Calculated properties

UB4O8 in C2/c, evaluated at temperature T = 300 K by r2SCAN+U => κ_L 12 W/m·K, phonon thermal conductivity of the isotopically pure crystal 12 W/m·K, lattice thermal conductivity at a crystallite size of 100 nm 7.2 W/m·K, phonon thermal diffusivity 4.8 mm²/s, ρc_v 2.54 MJ/(m³ K), specific-heat-weighted anharmonic phonon linewidth in percent of frequency 0.80
Ga3AsSe3 in Cm, evaluated at temperature T = 600 K by r2SCAN+rVV10 => κ_L 3.6 W/m·K, phonon thermal conductivity of the isotopically pure crystal 3.6 W/m·K, lattice thermal conductivity at a crystallite size of 100 nm 2.6 W/m·K, phonon thermal diffusivity 2.1 mm²/s, ρc_v 1.69 MJ/(m³ K), specific-heat-weighted anharmonic phonon linewidth in percent of frequency 2.0
Ca2NiTeO6 in P21/c, evaluated at temperature T = 600 K by r2SCAN+U => κ_L 3.0 W/m·K, phonon thermal conductivity of the isotopically pure crystal 3.0 W/m·K, lattice thermal conductivity at a crystallite size of 100 nm 2.6 W/m·K, phonon thermal diffusivity 0.90 mm²/s, ρc_v 3.31 MJ/(m³ K), specific-heat-weighted anharmonic phonon linewidth in percent of frequency 4.5
BaAsS3 in P21/c, evaluated at temperature T = 300 K by r2SCAN+rVV10 => phonon thermal conductivity along the a axis 1.1 W/m·K, κ_lat (b axis) 1.2 W/m·K, κ_lat (c axis) 1.6 W/m·K
MgNi3F8 in R-3m, evaluated at temperature T = 600 K by r2SCAN+U+rVV10 => phonon thermal conductivity along the a axis 8.2 W/m·K, κ_lat (b axis) 8.2 W/m·K, κ_lat (c axis) 1.8 W/m·K
ZnMn2O6 in P-31m, evaluated at temperature T = 600 K by r2SCAN+U (remark: metallic, and in good metals electrons carry most of the heat; the lattice part leaves out scattering by electrons, so may be too high) => κ_L 3.4 W/m·K, phonon thermal conductivity of the isotopically pure crystal 3.4 W/m·K, lattice thermal conductivity at a crystallite size of 100 nm 2.9 W/m·K, phonon thermal diffusivity 0.87 mm²/s, ρc_v 3.94 MJ/(m³ K), specific-heat-weighted anharmonic phonon linewidth in percent of frequency 5.1
Ga2TeSe2 in I41md, at 600 K by r2SCAN+rVV10 => κ_L 1.5 W/m·K, phonon thermal conductivity of the isotopically pure crystal 1.5 W/m·K, lattice thermal conductivity at a crystallite size of 100 nm 0.91 W/m·K, phonon thermal diffusivity 1.0 mm²/s, ρc_v 1.44 MJ/(m³ K), specific-heat-weighted anharmonic phonon linewidth in percent of frequency 2.8
Y7ScO12 in C2/c, evaluated at temperature T = 300 K by r²SCAN => κ_L 9.7 W/m·K, phonon thermal conductivity of the isotopically pure crystal 9.8 W/m·K, lattice thermal conductivity at a crystallite size of 100 nm 5.4 W/m·K, phonon thermal diffusivity 4.3 mm²/s, ρc_v 2.29 MJ/(m³ K), specific-heat-weighted anharmonic phonon linewidth in percent of frequency 1.5
V3Se4 in C2/m, at 600 K by r²SCAN => κ_L 3.6 W/m·K, phonon thermal conductivity of the isotopically pure crystal 3.7 W/m·K, lattice thermal conductivity at a crystallite size of 100 nm 2.9 W/m·K, phonon thermal diffusivity 1.7 mm²/s, ρc_v 2.10 MJ/(m³ K), specific-heat-weighted anharmonic phonon linewidth in percent of frequency 1.9
ε-lutetium sesquisulfide, evaluated at temperature T = 300 K by r²SCAN => κ_L 6.5 W/m·K, phonon thermal conductivity of the isotopically pure crystal 6.5 W/m·K, lattice thermal conductivity at a crystallite size of 100 nm 3.2 W/m·K, phonon thermal diffusivity 4.0 mm²/s, ρc_v 1.62 MJ/(m³ K), specific-heat-weighted anharmonic phonon linewidth in percent of frequency 1.7
ZnCoSnO4 in Imma, evaluated at temperature T = 300 K by r2SCAN+U => κ_L 21 W/m·K, phonon thermal conductivity of the isotopically pure crystal 22 W/m·K, lattice thermal conductivity at a crystallite size of 100 nm 8.7 W/m·K, phonon thermal diffusivity 7.5 mm²/s, ρc_v 2.80 MJ/(m³ K), specific-heat-weighted anharmonic phonon linewidth in percent of frequency 1.4
RbLaO2 in R-3m, at 600 K by r²SCAN => κ_L 2.1 W/m·K, phonon thermal conductivity of the isotopically pure crystal 2.1 W/m·K, lattice thermal conductivity at a crystallite size of 100 nm 1.9 W/m·K, phonon thermal diffusivity 1.0 mm²/s, ρc_v 2.04 MJ/(m³ K), specific-heat-weighted anharmonic phonon linewidth in percent of frequency 7.5
Li3BS3 in Pnma, at 300 K by r²SCAN => κ_L 3.0 W/m·K, phonon thermal conductivity of the isotopically pure crystal 3.0 W/m·K, lattice thermal conductivity at a crystallite size of 100 nm 2.2 W/m·K, phonon thermal diffusivity 1.6 mm²/s, ρc_v 1.85 MJ/(m³ K), specific-heat-weighted anharmonic phonon linewidth in percent of frequency 3.0
ZnAs2 (zinc diarsenide) in P21/c, evaluated at temperature T = 300 K by r²SCAN => phonon thermal conductivity along the a axis 9.6 W/m·K, κ_lat (b axis) 9.4 W/m·K, κ_lat (c axis) 12 W/m·K
Cd3BeO4 in Pmn21, at 300 K by r²SCAN => phonon thermal conductivity along the a axis 4.9 W/m·K, κ_lat (b axis) 3.8 W/m·K, κ_lat (c axis) 5.8 W/m·K
YBi2O4Br in P4/mmm, evaluated at temperature T = 600 K by r²SCAN => κ_L 3.5 W/m·K, phonon thermal conductivity of the isotopically pure crystal 3.5 W/m·K, lattice thermal conductivity at a crystallite size of 100 nm 2.9 W/m·K, phonon thermal diffusivity 1.5 mm²/s, ρc_v 2.28 MJ/(m³ K), specific-heat-weighted anharmonic phonon linewidth in percent of frequency 6.1